DFT results

PdHgF<sub>6</sub> (R-3, no. 148) was studied in HSE06, where its calculated band gap equals 3.62 eV.

ordered GaAs<sub>0.5</sub>Sb<sub>0.5</sub> (Cm, no. 8) (+3% uniaxial strain along [100], other dimensions held) was studied in CAM-B3LYP, where its calculated band gap equals 2.77 eV. As measured, unstrained GaAs0.5Sb0.5 (alloy, F-43m) has a band gap of 0.81 eV.

MgZrIrRh (F-43m) was studied in r2SCAN, where its calculated band gap equals 0.00 eV.

Within OFR2, RaHfO<sub>3</sub> (Pm-3m, no. 221) is found to have a calculated band gap of 3.73 eV.

MnGa<sub>2</sub> (P6/mmm, no. 191) was studied in HSE06, where its calculated band gap equals 0.00 eV.

Co3InAl2 (P4/mmm) was studied in WC, where its calculated band gap equals 0.00 eV.

KRbNaInF<sub>6</sub> (F-43m, no. 216) was studied in WC, where its calculated band gap equals 5.48 eV.

LiTaRuGe (F-43m, no. 216) (on the lattice of LiTaRuSn) was studied in DD-r²SCANH, where its calculated band gap equals 1.14 eV.

Within HISS, Hf2Zr2S3Se5 (P3m1) (+3% biaxial strain in the (0001) plane, other dimensions held) is found to have a calculated band gap of 1.67 eV.

MgGa<sub>5</sub> (P-62m, no. 189) was studied in AM05, where its calculated band gap equals 0.00 eV.

Al<sub>3</sub>PAs<sub>2</sub> (I-4m2, no. 119) (+1% biaxial strain in the (001) plane) was studied in M05-2X, where its calculated band gap equals 3.99 eV.

Within HSE06, Ir2CuZn3 (Cmmm) (on the lattice of Ir2AuZn3) is found to have a calculated band gap of 0.00 eV.

KInCl<sub>3</sub> (R3, no. 146) was studied in MS0, where its calculated band gap equals 2.62 eV.

NaHgTe (C2/m, no. 12) was studied in HSE06, where its calculated band gap equals 1.61 eV.

Within HSE06, Ir<sub>4</sub>Sb<sub>4</sub>TeSe<sub>3</sub> (R3, no. 146) is found to have a calculated band gap of 1.67 eV.

Within LDA, FeCo<sub>2</sub>Sb (I4/mmm, no. 139) (-1.5% biaxial strain in the (001) plane) is found to have a calculated band gap of 0.00 eV.

Sc<sub>4</sub>Au<sub>6</sub>CuAg (I4mm, no. 107) was studied in optB88-vdW, where its calculated band gap equals 0.00 eV.

Within HSE06, LaPt<sub>4</sub>Al<sub>3</sub> (R-3m, no. 166) (+1.5% biaxial strain in the (11-20) plane) is found to have a calculated band gap of 0.00 eV.

Within PBEsol+DMFT, Zr3Rh2In3 (P-62m) is found to have a calculated band gap of 0.00 eV.

Ge<sub>8</sub>Si<sub>7</sub>C (R3m, no. 160) was studied in PBEsol, where its calculated band gap equals 0.00 eV.

SrTiO3 (R-3) was studied in WC, where its calculated band gap equals 3.69 eV. As measured, SrTiO3 (Pm-3m) has a band gap of 3.2 eV (298 K).

ordered Si<sub>0.5</sub>Ge<sub>0.5</sub> (P-3m1, no. 164) was studied in HSEsol, where its calculated band gap equals 0.68 eV. When Si0.5Ge0.5 (alloy, amorphous) is measured, the optical gap is 1.45 eV (film, hydrogenated a-Si,Ge:H, about 50 at.% Ge, glow discharge, Tauc plot).

CuAl<sub>2</sub> (P2<sub>1</sub>/m, no. 11) was studied in HSE06, where its calculated band gap equals 0.00 eV. Experiment gives CuAl2 (CuAl2 type, I4/mcm) a band gap of 0 eV (a metal, no gap).

Within mBEEF, Mg4HgO5 (I4/m) is found to have a calculated band gap of 1.26 eV.